DFT results

PtCoGeSi (P21/m) / MACE-MPA-0 (machine-learned potential) / compression modulus: 170 GPa
indium gallium aluminum arsenide InGa2Al3As6 (P31m, No. 157) / r²SCAN / ΘD (elastic): 347.2 K
cesium copper chloride CsCu2Cl3 (Cmcm, No. 63) / GGA-PBEsol / average electron effective mass: 0.40 m_e
gallium indium phosphide Ga2InP3 (P3m1, No. 156), -1.5% biaxial strain in the (0001) plane / r²SCAN / hole effective mass (harmonic mean over directions): 0.251 m_e
CsPbClBr2 (P4/mmm) / GGA-PBE / cell parameter a: 6.021 Å / cell parameter along the c axis: 5.699 Å / volumetric mass density: 4.303 g/cm³ / average nearest-neighbor distance ⟨dNN⟩: 3.173 Å
delta-MoN (P63mc), +1% biaxial strain in the (0001) plane / GGA-PBEsol / perpendicular strain ε⊥ along the (0001) normal: -0.601 %
zirconium sulfide ZrS2, 2D sheet, +1.5% biaxial strain in its plane / GGA-PBE / conduction band minimum below the vacuum level: 5.9 eV
CoGeNiSi (Pmn2_1, No. 31) / GGA-PBE / volume per atom: 13 Å3/atom
ordered PdSi0.25Ge0.75 (Pm, No. 6), at 20 GPa / PET-MAD-S 1.6 (machine-learned potential) / volume per atom: 14 Å3/atom
calcite-type CNiO3, -1% uniaxial strain along [11-20] / PET-OMat-S (machine-learned potential) / E_strain: 0.699 meV per atom / uniaxial normal stress (compression negative): -2.357 GPa
calcium gold germanide Ca2AuGe (Amm2, No. 38) / PET-OMat-S (machine-learned potential) / volume per atom: 25 Å3/atom
ordered RuGe0.25Si0.75 (R3, No. 146), +2% biaxial strain in the (0001) plane, other dimensions held / GGA-PBEsol (remark: without LO-TO splitting) / maximum zone-center phonon frequency (no LO-TO splitting): 412 1/cm
HfZr2TiO8 (C222), +0.8% uniaxial strain along [001] / GGA-PBEsol / cell parameter a: 5.535 Å / length of lattice vector b: 10.37 Å / cell parameter along the c axis: 5.609 Å / volumetric mass density: 5.540 g/cm³ / average nearest-neighbor distance ⟨dNN⟩: 2.006 Å / minimum first-shell distance around Zr: 2.034 Å
cadmium bromide CdBr2, 2D sheet / GGA-PBE / average two-dimensional elastic modulus E2D: 22.12 N/m
potassium zinc selenide K6ZnSe4 (P6_3mc, No. 186), at 0.5 GPa / GGA-PBE / hole effective mass (harmonic mean over directions): 1.054 m_e
rock-salt LaAs (Fm-3m), +1% uniaxial strain along [110] / MACE-MPA-0 (machine-learned potential) / lowest optical-branch frequency at the BZ center (negative for an imaginary mode): 115.7 1/cm
Ge2N2O (Cmc21) / MS2 / average electron effective mass: 0.31 m_e
ordered Ge0.5Si0.5O2 (Cmmm, No. 65), on the lattice of TiSiO4 / GGA-PBE (remark: without LO-TO splitting) / maximum zone-center phonon frequency (no LO-TO splitting): 787 1/cm
barium lead tin oxide Ba2PbSn3O9 (P4/mmm, No. 123), at 2.5 GPa / GGA-PBE (remark: doubtful) / hole effective mass (harmonic mean over directions): 1.489 m_e
NiCuAl2 intermetallic (R3m, No. 160) / GGA-PBE / density of states within about 0.2 eV of the Fermi energy: 0.461 states/eV per atom / isotropically averaged Drude plasma energy: 5.913 eV / free-carrier plasma energy in the ab plane: 5.640 eV / bare c-axis plasma frequency ωp,c: 6.424 eV / bulk resistivity × MFP, directional mean: 10.37 10⁻¹⁶ Ω m² / basal-plane resistivity scaling figure of merit (ρ0λ): 10.37 10⁻¹⁶ Ω m²
chromium aluminum niobium sulfide Cr2AlNbS6 (R3, No. 146) / GGA-PBEsol / volumetric mass density: 4.061 g/cm³ / average nearest-neighbor distance ⟨dNN⟩: 2.366 Å / cell parameter a: 6.009 Å / cell parameter along the c axis: 16.33 Å / S-site bond length averaged over the 4 nearest neighbours: 2.406 Å
CuPt-ordered InSb0.5As0.5, -2.4% biaxial strain in the (0001) plane / GGA-PBEsol / perpendicular strain ε⊥ along the (0001) normal: 1.543 %
zirconium molybdenum oxide ZrMo2O8 (P-3m1, No. 164), +1.5% biaxial strain in the (0001) plane / PBE+D3(BJ) / theoretical electronic band gap: 3.1 eV
icosahedral boron arsenide (AsB6) / r²SCAN / volume per atom: 9 Å3/atom